With r2SCAN meta-GGA, we obtain for InPd2 in Pnma, orthorhombic a density of states at the Fermi level of 0.40 per eV per atom. Calculations on Pb2Se4H2 in P1, triclinic with r²SCAN shifted to the HSE06 gap+SOC yield a refractive index at 589 nm at 34° to the c axis of 3.54, a real part of the refractive index at 589 nm with the electric field 46° off the b axis of 3.71 and a real part of the refractive index at 589 nm with the electric field 45° off the b axis of 4.72. With r2SCAN meta-GGA, we obtain for Al2FeY6 in P-62m, hexagonal a Fermi-level DOS projected onto Y 4d orbitals (per eV per Y atom) of 0.69, a Fermi-level DOS projected onto Fe 3d orbitals (per eV per Fe atom) of 0.47 and a Fermi-level DOS projected onto Al 3p orbitals (per eV per Al atom) of 0.47. Calculations on CuMg30ZnO32 in P4/mmm with r2SCAN meta-GGA yield an electron DOS effective mass of 13 m_0, a 300 K effective density of conduction-band states NC of 1.2e+21 per cm³, a spacing of the two lowest conduction bands in the spin channel of the CBM of 2.88 eV, an effective mass of holes of 38 m_0, a mh* (DOS) of 7.9 m_0 and a valence-band effective DOS at 300 K of 5.5e+20 per cm³. Calculations on chromium aluminium carbide in R3m, rhombohedral with r2SCAN meta-GGA yield a Vzz(Al) of -3.08 ×10²¹ V/m², an Al quadrupolar asymmetry parameter ηQ of 0.02, an unsigned quadrupole coupling constant (QCC) of Al of 10.9 MHz, a maximum aluminum nuclear quadrupole resonance (NQR) frequency of 3.28 MHz, a Vzz(C) of 0.54 ×10²¹ V/m² and a C quadrupolar asymmetry parameter ηQ of 0.46. With r2SCAN meta-GGA, we obtain for Hf2TiRu in P4/mmm an unsigned quadrupole coupling constant (QCC) of Ti of 15.9 MHz, a maximum titanium nuclear quadrupole resonance (NQR) frequency of 3.40 MHz, a Vzz(Ru) of -4.20 ×10²¹ V/m², a Ru quadrupolar asymmetry parameter ηQ of 0.00, an unsigned quadrupole coupling constant (QCC) of Ru of 46.7 MHz and a maximum ruthenium nuclear quadrupole resonance (NQR) frequency of 14.0 MHz. Calculations on Cu2AcYGe2 in P-3m1, trigonal with r2SCAN meta-GGA yield a reflectivity (450 nm) of 38 %, a reflectivity (550 nm) of 46 %, a reflectivity (633 nm) of 54 % and a reflectivity (650 nm) of 54 %. With r2SCAN meta-GGA, we obtain for K2PbF6 in P-3m1 a ΔEf of -2.62 eV atom⁻¹. Calculations on PrCoGa in Pnma with r2SCAN meta-GGA yield a bulk elastic modulus of 70 GPa. With r2SCAN meta-GGA, we obtain for Ca3Au2Zn3 in Cmcm an unscreened free-electron (Drude) plasma energy of 3.64 eV, a lowest unscreened intraband plasma energy over electric-field directions of 2.32 eV, a lowest plasmon energy ħω_pl of 11.22 eV, a plasmonic FOM (−Re ε/Im ε) at 633 nm of 0.73, a solar absorptance of an opaque sample of 30 % and a luminous transmittance of a 10 nm thick film of 35 %. Calculations on Ra2LuPoO6 in Fm-3m with r2SCAN meta-GGA yield a λ at the reflectance dip of 490 nm and a dip reflectance of 5 %. Calculations on PdSrGe2 in Cmcm, orthorhombic with r2SCAN meta-GGA yield an average Bader volume of Sr of 18.9 Å^3, an average Bader volume of Pd of 22.0 Å^3 and an average Bader volume of Ge of 23.0 Å^3.